Simulation summary

crystal	space group	functional	shear modulus [GPa]	Young's modulus [GPa]
Dy$_{2}$PdGa$_{3}$	Cm	DFT-r2SCAN	50	127